## PbGe3 in R-3m, #166
DFT (PBEsol) results
energy of formation: 0.18 eV per atom

## Sc3Ru2Au in Cmmm
r2SCAN-L results
remark: doubtful: it includes the strain energy of another functional's geometry
energy of formation: -0.69 eV per atom

## In4N2PBi in P3m1, #156
DFT (PBEsol) results
energy of formation: 0.14 eV per atom

## LuSc3N4 in P4/mmm, #123
DFT (LDA) results
energy of formation: -2.26 eV per atom

## Ag2LaSi2 in P4/mmm
DFT (LDA) results
energy of formation: -0.48 eV per atom

## In8PAs3Sb4 in R3m, #160
PET-MAD-S 1.6 (machine-learned potential) results
energy of formation: -0.28 eV per atom

## Ru4CoNi5 in P2/m, #10
MACE-MPA-0 (machine-learned potential) results
energy of formation: 0.14 eV per atom

## CdGa4Bi4S in R3m, #160
BEEF-vdW results
remark: doubtful: it includes the strain energy of another functional's geometry
energy of formation: -0.10 eV per atom

## Ca4Cl3FAt4 in I-42m
mBEEF results
remark: doubtful: it includes the strain energy of another functional's geometry
energy of formation: -2.35 eV per atom

## RbAcSeTe in R3m
r2SCAN+D3(BJ) results
remark: doubtful: it includes the strain energy of another functional's geometry
energy of formation: -1.94 eV per atom

## Ca2AuO2I in R-3m, #166
revTPSS results
remark: doubtful: it includes the strain energy of another functional's geometry
energy of formation: -1.91 eV per atom

## Ti3Ru2Cu in P4/mmm, #123
rev-vdW-DF2 results
remark: doubtful: it includes the strain energy of another functional's geometry
energy of formation: -0.53 eV per atom

## FrRbCuAgTe2 in C2/m, #12
PET-MAD-S 1.6 (machine-learned potential) results
energy of formation: -0.71 eV per atom

## GaAl2P2Sb in I-4m2, #119
SCAN results
energy of formation: -0.41 eV per atom

## BaAl2TiO6 in R-3, #148
hybrid DFT (HSE06) results
remark: doubtful: it includes the strain energy of another functional's geometry
energy of formation: -3.14 eV per atom

## NbFe4Pd in F-43m
OFR2 results
energy of formation: -0.12 eV per atom

## NiCo2SiGe in P-6m2, #187
DFT (PBEsol) results
energy of formation: -0.33 eV per atom

## ScMo2Si2 in P4/mbm
DFT (r2SCAN) results
energy of formation: -0.51 eV per atom

## Ti4WMo3C4 in R3m, #160
DFT (r2SCAN) results
energy of formation: -0.46 eV per atom

## Al2TeSe4 in I4/m, #87
DFT (LDA) results
energy of formation: -0.63 eV per atom

## Bi2CrInO6 in R3
BLYP results
remark: doubtful: it includes the strain energy of another functional's geometry
energy of formation: -1.46 eV per atom

## In2AlGaS4 in C2, #5
DFT (PBEsol) results
energy of formation: -0.68 eV per atom

## BaCdCu in P-6m2, #187
BLYP results
energy of formation: -0.27 eV per atom

## Bi2TlO4F in C2/m, #12
SevenNet-l3i5 (machine-learned potential) results
energy of formation: -1.26 eV per atom

## LaN2 in I4/mmm
RPA@r2SCAN results
energy of formation: -0.68 eV per atom

## MnFeNiGa in F-43m, #216
RPA@PBEsol results
remark: doubtful: it includes the strain energy of another functional's geometry
energy of formation: -0.19 eV per atom

## MgTiRhIn in F-43m, #216
DFT (PBEsol) results
energy of formation: -0.40 eV per atom

## Au3Rh in Pm-3m, #221
PET-OMat-S (machine-learned potential) results
energy of formation: 0.13 eV per atom

## CaMg2P2O8 in R-3, #148
DFT (PBEsol) results
energy of formation: -2.71 eV per atom

## NaBiHf2O6 in Imm2, #44
DFT (LDA) results
remark: doubtful: it includes the strain energy of another functional's geometry
energy of formation: -3.03 eV per atom

## CaOs2Al3 in P4/mmm, #123
DFT (r2SCAN) results
energy of formation: -0.34 eV per atom

## Y2Ni2Cu in Immm, #71
AM05 results
remark: doubtful: it includes the strain energy of another functional's geometry
energy of formation: -0.36 eV per atom